DFT results

optB88-vdW//r2SCAN+rVV10 run on amorphous Si3N4 surface with 4.3 NH2 nm⁻² and 4.3 NH nm⁻², reaction [C8H17O3P]H* + MoCl5 → [C8H17O3P]MoCl4* + HCl at a full inhibitor layer of octylphosphonic acid (bound by OctPO3H2 + NH2* → PC8H18O3* + NH3; 4.3 per nm²), 1.16 nm² supercell (remark: not checked against measurements; a chelated product may be lower; its edge-sharing tetrahedra may be unusually reactive; one patch of a glass that a learned potential made; the slab has a lower form) finished: reaction energy from the separated reactants to the separated products = 1.94 eV
optB88-vdW//rev-vdW-DF2 run on NHCH2CH2N(a) → NCH2CH2N(a) + H(a) on NiAl(110)-Al/Ni (remark: not checked against measurements) finished: ΔEr (each adsorbed species calculated separately) = -0.05 eV
r2SCAN+rVV10//rev-vdW-DF2 run on CHCHC_ads → C2H2_ads + C_ads on Mo2N(001) (β phase, Mo/N surface termination) (remark: not checked against measurements) finished: ΔEr (each adsorbed species calculated separately) = -1.07 eV
optB88-vdW//r2SCAN+rVV10 run on clean (110) facet of W, reaction MoO2Cl2 → MoO2Cl2* (between the inhibitors) at a full inhibitor layer of acetylacetone (enol) (bound by Hacac → C5H7O2* + ½ H2; 2.7 per nm²), 1.48 nm² supercell (remark: not checked against measurements) finished: ΔE_rxn (separated reactants → adsorbed products) = -2.53 eV
optB88-vdW//rev-vdW-DF2 run on step AlI(ad) + H(ad) → HI(ad) + Al(ad) on the Mo (110) facet (remark: this method puts whole depositions too far uphill) finished: ΔEr (each adsorbed species calculated separately) = 1.95 eV
rev-vdW-DF2//r2SCAN+rVV10 run on OH-terminated amorphous SiO2 (4.1 OH nm⁻²), reaction [CHO2]* + MoCl5 → Cl* + [CHO2]MoCl4 at a full inhibitor layer of HCOOH (bound by HCOOH + OH* → CHO2* + H2O; 4.1 per nm²), 1.45 nm² supercell (remark: not checked against measurements; one patch of a glass that a learned potential made; the slab has a lower form) finished: ΔE_rxn (separated reactants → adsorbed products) = -0.31 eV, reaction energy from the separated reactants to the separated products = 0.07 eV
RPBE//r2SCAN+rVV10 run on Re(0001) with a terrace Br coverage of 1.0 nm⁻², etch step *ReBr2 + *Br → ReBr3(g) (the Re is an adatom, and takes Br from the terrace), 1.05 nm² surface cell (remark: not checked against measurements; the initial surface has a lower form) finished: surface reaction energy before product desorption = 0.82 eV, E_rxn to the adsorbed product (lowest-energy configuration found) = 0.77 eV
optB88-vdW//rev-vdW-DF2 run on reaction iPr-amd* → CH3CH(CH3)NCCH3* + CH3CH(CH3)N* on Al-terminated θ-CuAl2(001), iPr-amd: N,N'-diisopropylacetamidinate (remark: not checked against measurements) finished: ΔEr (each adsorbed species calculated separately) = -1.08 eV
r2SCAN+rVV10//rev-vdW-DF2 run on the reaction IrCp(CO)2* + O* → Ir(CO)2* + cyclo[CH(O)CHCHCHCH]* on Ir(211) (remark: this method puts whole depositions too far uphill; a pose with a barely broken bond is lower) finished: ΔEr (each adsorbed species calculated separately) = 0.07 eV
rev-vdW-DF2//r2SCAN+rVV10 run on mono-F-terminated Si(111), one F per top-layer Si, etch step (*Si)SiF3 + F(g) → *Si• + SiF4(g) (F• breaking the last Si-Si back bond; once the site has reacted with 2 F2), 1.15 nm² surface cell (remark: not checked against measurements; an adsorbed atom starts beneath the surface; its electronic state is in doubt) finished: energy of the adsorbed product state with respect to the separated reactants = -5.23 eV, desorption energy of the gaseous reaction product = 0.29 eV
RPBE//rev-vdW-DF2 run on step in which adsorbed MoF6 and adsorbed SiI3 react to give adsorbed MoF5 and adsorbed SiFI3 on Si-terminated Mo3Si(110) (remark: this method puts whole depositions too far uphill) finished: ΔEr (each adsorbed species calculated separately) = -0.47 eV
r2SCAN+rVV10 run on otherwise clean Si(001)-2×1, with one Sb atom as the first atom's partner in its dimer, reaction Cl* + H* → HCl(g) (recombinative desorption) at neighbouring atoms of two dimers in one row (Si-Cl and Si-H), 2.36 nm² cell (remark: not checked against measurements) finished: E_rxn to fully separated products = 3.00 eV, ΔE_rxn (adsorbed products, before desorption) = 2.73 eV, energy cost of desorbing the gaseous product from the surface = 0.27 eV